First-principles data

crystal; symmetry; theory; atomic volume [Å³ per atom]
VWRhAg; Pmmm; HSE06; 14.6
Au3Hf2Pd; P4mm, no. 99; PBEsol; 17.6
AlMgPtRh; F-43m, no. 216; PET-OMat-S (machine-learned potential); 14.6
Cd2O5Zn3; R3m, no. 160; LDA; 13.1